Simulation summary

Si4O5N2 on Si(001), Si dangling bond (backed by three Si, a centre of the Pb family) with added O near the interface, 0.9 Å into the Si from interface 1; hybrid DFT (HSE06) (remark: one site in one model; the site was built around H, so may be tight; a lower structure may be missing; the passivant also bonds to other atoms; its rebonding leaves an atom further out short of a bond; not checked against measurements); binding energy (positive if bound) relative to a free O atom (charge +1 before and after) 6.65 eV; binding energy (positive if bound) relative to a free O atom (charge 0 before and after) 6.29 eV; binding energy (positive if bound) relative to a free O atom (charge -1 before and after) 6.35 eV; binding energy (positive if bound) relative to a free O atom (Fermi level at the VBM of Si) 6.50 eV; binding energy (positive if bound) relative to a free O atom (Fermi level at mid-gap of Si) 6.29 eV; binding energy (positive if bound) relative to a free O atom (Fermi level at the CBM of Si) 6.35 eV
Si dangling bond (backed by two O and one Si) with added O near the interface of SiO2 on Si0.75Ge0.25(110) strained to Si, 1.4 Å into the amorphous SiO2 from interface 1; DFT (r2SCAN) (remark: one site in one model; the site was built around H, so may be tight; a lower structure may be missing; the passivant also bonds to other atoms; not checked against measurements); binding energy (positive if bound) relative to a free O atom (charge -1 before and after) 8.59 eV; binding energy (positive if bound) relative to a free O atom (Fermi level at the VBM of Si0.75Ge0.25) 7.58 eV; binding energy (positive if bound) relative to a free O atom (Fermi level at mid-gap of Si0.75Ge0.25) 7.90 eV; binding energy (positive if bound) relative to a free O atom (Fermi level at the CBM of Si0.75Ge0.25) 8.18 eV
vacancy on an N site with O incorporated, near the interface of SiO2 on Si3N4, 1.8 Å into the amorphous Si3N4 from interface 1; HISS (remark: one site in one model; the defect moves or rebonds away from this site; not checked against measurements); binding energy (positive if bound) relative to a free O atom (charge +1 before and after) 7.88 eV; binding energy (positive if bound) relative to a free O atom (charge 0 before and after) 7.70 eV; binding energy (positive if bound) relative to a free O atom (Fermi level at the VBM of amorphous Si3N4) 7.88 eV; binding energy (positive if bound) relative to a free O atom (Fermi level at mid-gap of amorphous Si3N4) 7.88 eV
a Si dangling bond (backed by three Si) with added O near the interface of HfSiO4 on Si(001), 0.6 Å into the Si from interface 2, the lower (001) face of Si against HfSiO4; HISS (remark: one site in one model; the site was built around H, so may be tight; a lower structure may be missing; the passivant also bonds to other atoms; the defect moves or rebonds away from this site; its rebonding leaves an atom further out short of a bond; not checked against measurements); binding energy (positive if bound) relative to a free O atom (charge +1 before and after) 4.77 eV; binding energy (positive if bound) relative to a free O atom (Fermi level at the VBM of Si) 4.77 eV
O-decorated V_N near the interface between Si3N4 and the polar Al0.25Ga0.75N surfaces, 1.2 Å into the amorphous Si3N4 from interface 1, the metal face, (0001), of Al0.25Ga0.75N against Si3N4; DFT (r2SCAN) (remark: one site in one model; not checked against measurements); binding energy (positive if bound) relative to a free O atom (charge +1 before and after) 8.91 eV; binding energy (positive if bound) relative to a free O atom (Fermi level at the VBM of Al0.25Ga0.75N) 8.08 eV; binding energy (positive if bound) relative to a free O atom (Fermi level at mid-gap of Al0.25Ga0.75N) 8.91 eV; binding energy (positive if bound) relative to a free O atom (Fermi level at the CBM of Al0.25Ga0.75N) 8.01 eV